First-principles data

1. Ti2PdCu [Pmmn]: PBE volumetric mass density 7.34 g/cm3, energy above the lowest-energy combination of other phases 64 meV/atom, atomisation energy per atom 4.76 eV per atom, density of states at the Fermi level 1.17 per eV per atom